Task: estimate the ωB97X-D3(BJ) result for the WO<sub>2</sub>ClF + HF → WO<sub>2</sub>F<sub>2</sub> + HCl protolysis transition state in the gas phase (on the S = 0 spin surface).
Answer: d(W–Cl) of the breaking bond 2.58 Å, MBO(W–Cl) for the breaking bond 0.51, d(H–F) of the breaking bond 1.24 Å, MBO(H–F) for the breaking bond 0.34, r(W–F) for the bond being formed 2.04 Å and Mayer bond index for the forming W-F bond 0.56